Simulation summary

Calculations on PtS<sub>2</sub> (platinum(IV) sulfide) in P-3m1 (+0.8% equibiaxial strain in (0001)) with PBE+D3(BJ) yield a strain along the (0001) plane normal of -1.188 %.
Calculations on TaNb<sub>3</sub>P<sub>4</sub> in C2 (uniaxial [100] strain of -1.5%) with DFT (PBEsol) yield a cell volume per atom of 15.4 A^3/atom.
Calculations on SnGe in P63mc (+1.6% uniaxial strain along [11-20]) with GFN1-xTB (tight binding) yield a lowest optical phonon frequency at Γ (imaginary shown as negative) of 27.73 cm^-1.
Calculations on BeCd<sub>3</sub>Zn<sub>2</sub>S<sub>6</sub> in P3m1 with DFT (PBEsol) yield a calculated density of 4.398 g/cc, a mean nearest-neighbour distance of 2.334 Å, a lattice constant a of 3.872 Å, a lattice constant c of 19.46 Å and an average of the 4 shortest interatomic distances from the Be site of 2.251 Å.
With DFT-LDA, we obtain for Rh (metallic rhodium) a bulk modulus B<sub>0</sub> of 322 GPa. When Rh (Fm-3m) is measured, the bulk modulus is 264.78 GPa (298 K).
With WC, we obtain for a sheet of VTe2 (remark: doubtful) a density of electronic states g(E) within roughly 0.2 eV on either side of the Fermi level of 0.732 states/eV per atom and a largest on-site spin moment of 0.457 μB.
With r2SCAN+rVV10, we obtain for TaMoN<sub>2</sub>Cl<sub>2</sub> in P-6m2 (remark: doubtful: it includes the strain energy of another functional's geometry) an E<sub>form</sub> of -0.40 eV per atom.
Calculations on chalcopyrite CuGaSe2 in I-42d (+1.6% biaxial strain in the (001) plane) with DFT (PBEsol) yield a strain along the (001) plane normal of -1.966 %.
Calculations on chalcopyrite copper aluminum sulfide (uniaxial [001] strain of -1%) with DFT (PBE) yield a strain energy per atom of 0.373 meV per atom and a uniaxial stress (tension positive) of -0.591 GPa.
Calculations on Mo<sub>2</sub>S<sub>3</sub>Se in P3m1 (uniaxial [1-100] strain of +3%) with rSCAN (remark: doubtful: it includes the strain energy of another functional's geometry) yield a strain energy per atom of 2.553 meV per atom.
With PBE+D3, we obtain for Hg<sub>2</sub>Zn<sub>5</sub>STe<sub>6</sub> in R3m (remark: doubtful: it includes the strain energy of another functional's geometry) an E<sub>form</sub> of -0.32 eV per atom.
With PBE+D3(BJ), we obtain for Sb<sub>2</sub>STe<sub>2</sub> in R3m (+0.5% equibiaxial strain in (0001)) a lattice constant a of 4.165 Å, a lattice constant c of 28.52 Å, a calculated density of 6.171 g/cc, a mean nearest-neighbour distance of 2.904 Å, a shortest bond length from Sb to its first coordination sphere of 2.737 Å and a d<sub>max</sub> from Sb to its first coordination shell of 3.190 Å.